First-principles data

Q: What does DFT (r2SCAN) give for Hf2 Rh3 Ti1 (Immm)?
A: The number of 5d electrons per hafnium atom in filled states is 2.9, the DOS-weighted average of E − E<sub>F</sub> over occupied Hf 5d states is -2.64 eV, the number of 3d electrons per titanium atom in filled states is 2.7, the DOS-weighted average of E − E<sub>F</sub> over occupied Ti 3d states is -2.70 eV, the number of 4d electrons per rhodium atom in filled states is 8.3 and the DOS-weighted average of E − E<sub>F</sub> over occupied Rh 4d states is -3.18 eV.

Q: What does DFT (r2SCAN) give for As3 Ca2 Ge1 Pd4 (P-4m2)?
A: The number of 4d electrons per palladium atom in filled states is 9.3, the DOS-weighted average of E − E<sub>F</sub> over occupied Pd 4d states is -3.50 eV, the number of 4s electrons per germanium atom in filled states is 1.6, the DOS-weighted average of E − E<sub>F</sub> over occupied Ge 4s states is -8.36 eV, the number of 4p electrons per germanium atom in filled states is 2.9 and the DOS-weighted average of E − E<sub>F</sub> over occupied Ge 4p states is -3.40 eV.